Calculated properties

- polar orthorhombic (Pca21) ZrO2, (001) film at 0% biaxial strain, single domain, axis 1 the long one and 3 along the polarization as counted from fluorite: r2SCAN meta-GGA (remark: not checked against measurements) piezoelectric constant e33 -1.49 C/m², piezoelectric constant e31 -1.94 C/m², piezoelectric constant e32 -1.91 C/m², piezoelectric constant e15 -0.31 C/m², piezoelectric constant e24 0.74 C/m²